Simulation summary

We ran B3LYP-D4/C-PCM with 12 explicit outer waters on aqueous [WO(OH)2(H2O)3]⁺ (octahedral, doublet) and found that its mean distance from tungsten to its oxo oxygen atoms is 1.728 Å, its average W–O(hydroxide) bond length is 1.953 Å, its average W–OH₂ bond length is 2.189 Å, its average number of hydrogen bonds donated to outer-sphere water molecules is 7.7 and its mean count of accepted hydrogen bonds from outer-sphere water is 2.7. We ran r2SCAN+rVV10 on a surface Cu atom (bonded to 9 Cu, and to Ge of the adsorbate; level with the adsorbate-free surface's top heavy atom; one of 3 alike) beside reacted GeH2 (split into Ge (on Cu) and 2 × H (on Cu)) on bare Cu(111) slab (surface coverage 1.14 nm⁻²) (remark: other products may be lower) and found that its length of the shortest copper–copper bond is 2.48 Å, its Cu-Cu bond length (max) is 2.63 Å and its r(Cu_surf–Ge_ads) is 2.36 Å. When one N2 molecule in amorphous HfSiO4 (at one cell's lowest site, centred 2.97 Å from the nearest atom of the undisturbed glass, closest contact N to O 2.84 Å, at rest) is calculated with r2SCAN+rVV10 (remark: a learned potential made the glass), the net AIM charge on the molecule is -0.03 e, the molecular bond length d is 1.112 Å, the largest atomic displacement u_max (glass atoms only) is 0.04 Å and the host strain energy is 0.01 eV. We ran RPBE at r2SCAN's lattice on the (Se_Si + N_i) complex in silicon (charge +1, Cs symmetry, local vibrational mode: the 3rd highest of 3, mostly of atoms other than the defect's N) and found that its harmonic vibrational frequency (64-site supercell, single k-point) is 583 1/cm.